Computed values

the aqueous cleavage of the Ta-O bond of TaO(OH)2-OTaO(OH)2 (a cluster model of Ta2O5) by H3PO4 (1 further explicit water, etchant at 1 mol/L, a path on which the metal first binds the new group) was studied in LC-ωPBE-D3(BJ)/SMD//B3LYP-D4 (remark: this method missed its lab check; the metal has fewer neighbors than in many solids, so may react far more easily than its film; the metal may hold too few waters; ωB97M-V's barriers on metals are below measured ones; forms with a further bridge, which can be much lower, were left out), where its ΔG‡ at 25 °C (maximum rise in G from the reactants or any prior minimum) equals 65.4 kJ/mol and its lg(k/s⁻¹) per bond from Eyring theory at 25 °C and c(etchant) = 1 mol/L equals 1.3.

Within DFT-r2SCAN, lithium interstitial migration in ZrC (#225) is found to have a Bader charge of Li in the lowest-energy configuration of 0.78 e, a magnetic moment of Li in the lowest-energy state of 0 μB, a defect-induced volume change upon relaxation, lowest-energy state of 7.9 Å3, a shortest Li–C interatomic distance in the most stable configuration of 2.03 Å and a shortest Li–Zr interatomic distance in the most stable configuration of 2.22 Å.

A Zn atom (bonded to 4 O; 3.72 Å from the defect) at an O vacancy (charge 0; the missing O was bonded to 1 Ga and 2 Zn; nearest metals Zn at 1.3 Å, Ga at 1.6 Å, Zn at 2.2 Å, Zn at 3.4 Å and Ga at 3.4 Å) in amorphous gallium-zinc oxide (1:2 Ga:Zn) was studied in DFT-r2SCAN (remark: not checked against measurements; a learned potential made the glass; with the core hole its sign may differ), where its initial-state Zn 1s binding energy relative to the average for zinc in the defect-free film equals -0.06 eV and its initial-state Zn 1s core-level binding energy shift relative to the same atom in the defect-free structure equals -0.04 eV.

Within HISS, a fluorine atom occupying an oxygen lattice site (F(O)) in monoclinic ZrO2 (#14) (on O bonded to 3 Zr at 2.09 Å on average, magnetization 0 μB per cell at charge +1 and 1 μB per cell at charge 0) (remark: such values missed their lab check) is found to have a Franck–Condon energy EFC in final charge state +1, from the ground-state geometry of initial charge state 0 of 0.98 eV, a Huang-Rhys parameter for charge state +1, from the relaxed geometry of charge state 0 of 18, an effective phonon energy at charge +1, +1/0 configuration coordinate of 47 meV and an effective phonon energy at charge 0, +1/0 configuration coordinate of 43 meV.

Within ωB97M-V/SMD//B3LYP-D4, Si–O bond breaking in Si(OH)3-OGa(OH)2(H2O) (a cluster representing gallium silicate) via H3O⁺-assisted hydrolysis in water (1 M etchant, 3 more waters treated explicitly, associative channel) (remark: this method missed its lab check; includes the metal's uptake of water; the metal may hold too few waters; forms with a further bridge, which can be much lower, were left out) is found to have a relative free energy at 25 °C of the adduct formed as the second intermediate, with the sum of the isolated reactants set to zero of 19.0 kJ/mol, a G_rel of the 3rd TS (Si-O bond-breaking step, T = 25 °C, zero at isolated reactants) of 34.0 kJ/mol and a free energy of the product complex with respect to the isolated reactants at 25 °C of 1.9 kJ/mol.

A copper atom occupying a silicon lattice site (Cu(Si)) in Si2N2O (#36) (M_tot = 1 μ_B at q = -2, M_tot = 0 μ_B at q = -3) was studied in HISS + one-dimensional multiphonon theory with HSE06 coupling (remark: the repulsion is overstated; depends on where the coupling is taken; such values missed their lab check badly, and real capture can be far faster), where its σn (direct multiphonon, 300 K, q = -2) equals 1.1e-21 cm².

Within DFT-HSE06, Ag on Ti's site in tetragonal SrTiO3 (I4/mcm) (charge -1, spin 1, about C1 symmetry, nucleus: O with 1 Ti at 1.84 Å, 1 Ag at 2.09 Å and 3 Sr at 2.57 to 2.77 Å, 2.09 Å from the atom with the most spin, mean of 3 alike) (remark: some of the distortion may be the host's own) is found to have a Np↑ − Np↓ in the atom's PAW sphere of 0.130 electrons.

An ordered monolayer of the carboxylic acid C11H5F17O2 (R-COOH → RCOO* + H*, R = 1H,1H,2H,2H-perfluorodecyl, H* on a surface anion) on bare rutile TiO2(110) was studied in rev-vdW-DF2 (remark: this kind of calculation missed its lab check; sensitive to the slab's thickness; at one density or more, protons moved, so the layer isn't quite the equation's product), where its optimal packing density among 2.09, 2.61 and 3.49 (lowest energy per molecule) equals 2.09 molecules/nm².

Within PBEsol at r2SCAN's lattice, the nitrogen-phosphorus pair (N(O)–P(Ge)) in alpha-quartz GeO2 (#152) (charge 0, C1 symmetry, local vibrational mode: the highest of 7, shared by the defect's P and N) (remark: its lab check passed, but had no case like this) is found to have a harmonic vibrational wavenumber of 1223 1/cm.

An In atom (bonded to 6 O; to 5 O without the defect; 3.04 Å from the defect) at an O vacancy (charge +2; the missing O was bonded to 2 Ga and 1 Zn; nearest metals Zn at 2.0 Å, Ga at 2.3 Å, Ga at 2.6 Å, In at 3.0 Å and Ga at 3.7 Å) in a-InGaZnO (In:Ga:Zn = 1:4:1) was studied in DFT-r2SCAN (remark: not checked against measurements; a learned potential made the glass; includes a lasting rearrangement of the glass; without the cell's charged background, about 0.2 eV higher per unit of positive charge; with the core hole its sign may differ), where its initial-state In 1s binding energy relative to the average for indium in the defect-free film equals 0.12 eV and its initial-state In 1s core-level binding energy shift relative to the same atom in the defect-free structure equals -0.09 eV.

a stack of α-In2Se3-type Ga2Se3 (fourfold side up), α-In2Se3-type Ga2Se3 (fourfold side up) and α-In2Se3-type Ga2Se3 (fourfold side down) (bottom to top) in AcBbA BaCcB CaAbC stacking (registry given bottom first, anions in caps) was studied in optB86b-vdW (remark: not checked against measurements; rough, as the gap is nearly or fully closed; sensitive to the choice of valence shells), where its binding energy per interface between layers equals 19.26 meV Å⁻².

Within rev-vdW-DF2, the band of the symmetric N-H stretch of weakly hydrogen-bonded NH2 bonded to Si (2 modes per cell) at the reacting site after the step N-H* + HfCl4 → N-HfCl3* + HCl on α-cristobalite SiO2(101) at a coverage of 4.9 NH2 nm⁻² (lateral cell size 1.6 nm²) (remark: such values missed their lab check in r2SCAN+rVV10; one of several forms of this termination; the product may have lower forms) is found to have an intensity-weighted mean harmonic frequency of 3354 1/cm.